{"formula": "an isolated pair of neutral Sb and Ba atoms", "case": "lowest electronic state found", "xc": "scalar-relativistic r2SCAN", "energy separation of the two lowest-lying electronic configurations found at an internuclear distance of 0.35 Å [eV]": 0.65, "energy separation of the two lowest-lying electronic configurations found at an internuclear distance of 0.6 Å [eV]": 0.24, "energy separation of the two lowest-lying electronic configurations found at an internuclear distance of 0.8 Å [eV]": 0.27, "energy separation of the two lowest-lying electronic configurations found at an internuclear distance of 0.9 Å [eV]": 0.26, "energy separation of the two lowest-lying electronic configurations found at an internuclear distance of 1 Å [eV]": 0.69, "energy separation of the two lowest-lying electronic configurations found at an internuclear distance of 1.1 Å [eV]": 0.47}